Simulation summary

Compound  Symmetry  Functional  Average volume per atom [Å³/atom]
tetragonal Ba4SbTe2Cl  I4/mmm, no. 139  DFT (LDA)  39.1
BaPb2S3  Immm  DFT-PBEsol  27.7